Simulation summary

Task: estimate the r2SCAN+rVV10 with HSE06 band edges result for F-43m ZnS (110) contacted by P4/mmm MnPt (110) (remark: this method failed a lab check: a barrier's change between two metals on one substrate).
Answer: n-type Schottky barrier 1.38 eV and p-type Schottky barrier 2.02 eV